Computed values

formula, space group, case, theory, remark, result
cubic strontium hafnate, -, -, DFT (PBE), -, volume 14.1 Å³ per atom
AgHg2GaS4, Pmn21, -, SevenNet-l3i5 (machine-learned potential), -, lowest optical phonon at the zone centre (negative if imaginary) 24.03 cm⁻¹
Ga₄Mn, "Im3̄m, cubic", -, DFT (PBEsol), -, formation energy -0.21 eV per atom
GeSb2S4, R3m, "+4.5% uniaxial strain along [11-20], other dimensions held", rev-vdW-DF2, doubtful: the gap is so narrow that the bands may be crossed or inverted, calculated smallest direct gap 0.198 eV
VWS₂Te₂, "P3m1, trigonal", biaxially strained by +1.5% in the (0001) plane, DFT (PBE), -, density of states at the Fermi level 0.305 states/eV per atom; spin polarisation near the Fermi level -59.71 %; largest spin moment on one atom 0.910 μB
HgCd₂SeTe₂, "I4̄m2, tetragonal", -, PET-OMAD-S (machine-learned potential), -, bulk modulus 43 GPa
MoTaHfC₃, "P3̄m1, trigonal", P = 15 GPa, SCAN, -, density of states within about 0.4 eV of the Fermi level 0.319 states/eV per atom
Rh2CoPtAl4, Cmmm, -, DFT (r2SCAN), -, volume 13.1 Å³ per atom